DFT results

Crystal  Symmetry  System  Theory  Remark  Result
AsSBr  No. 14  -  r2SCAN+D4  -  crystallographic density Dx 3.87 g/cm³; formation energy with respect to competing phases -11 meV/atom
Sr2CuO2F2  No. 139  -  DFT (r2SCAN)  -  crystallographic density Dx 5.11 g/cm³; crystal binding energy relative to isolated atoms 5.04 eV per atom
strontium triarsenide (SrAs3)  No. 12  -  DFT (r2SCAN)  -  crystallographic density Dx 5.09 g/cm³; formation energy with respect to competing phases -40 meV/atom; crystal binding energy relative to isolated atoms 3.33 eV per atom; total density of states (TDOS) at EF 0.05 per eV per atom
Ba3Pb3V4O16  P1  -  a learned potential, which relaxed it where DFT didn't  -  volume after relaxation with a machine-learning potential only 15.25 Å3/atom; energy of formation from structural optimisation using only a machine-learning force field -2.503 eV per atom; energy above hull after MLIP-only relaxation 10 meV/atom
Gd2Cu7 intermetallic  No. 63  -  DFT-PBE  -  B0 96 GPa
barium hydride iodide (BaHI)  No. 129  -  hybrid DFT (HSE06)  -  calculated direct gap Eg^dir 3.58 eV
EuP2O3N2  No. 5  -  DFT (r2SCAN)  the magnetic order is undecided  highest magnetic moment on any atom 6.81 μB; volume magnetization μ0M 0.81 T; energy change from FM to the most stable non-FM ordering 0.0 meV per magnetic atom
Li4GeO3(O2)  C2/m  -  hybrid DFT (HSE06)  -  calculated band gap Eg 4.35 eV
Li4Co5O10  R-3m  -  DFT (r2SCAN)  the magnetic order is undecided  highest magnetic moment on any atom 0.32 μB; volume magnetization μ0M 0.00 T; absolute spin polarisation at the Fermi level 0.0 %; energy change from FM to the most stable non-FM ordering -4 meV per magnetic atom
lithium barium manganese oxide (LiBaMnO4)  No. 173  -  DFT-PBE  -  highest magnetic moment on any atom 1.37 μB; volume magnetization μ0M 0.00 T; energy change from FM to the most stable non-FM ordering -2 meV per magnetic atom
Hg2P2Se6  No. 15  gap: HSE06, wavelength: 589, thickness: 500  r2SCAN+rVV10 with independent particles and HSE06's gap, at long wavelengths  -  long-wavelength refractive index (IPA) 2.91; independent-particle birefringence Δn in the long-wavelength limit 0.456
Ba3WB2O9  Cm  -  DFT (r2SCAN)  -  formation energy with respect to competing phases 29 meV/atom
KBeP  P213  -  DFT (r2SCAN)  -  average volume per atom 20.1 Å3/atom
sodium thallium iron fluoride (NaTl2FeF6)  No. 225  -  r2SCAN+U  -  net magnetization 0.00 Bohr magnetons per atom
lithium dysprosium selenide (LiDySe2)  No. 166  -  r2SCAN+rVV10  -  average volume per atom 22.8 Å3/atom
barium zirconium titanium sulfide (Ba2ZrTiS6)  No. 156  -  r2SCAN+rVV10  -  formation energy from the elements -2.02 eV per atom